First-principles data

formula, space group, functional, highest principal lattice thermal conductivity (LTC) at 300 K from an r2SCAN phonon BTE calculation [W m⁻¹ K⁻¹]
CaGaNO, Pca21, r2SCAN, 8.43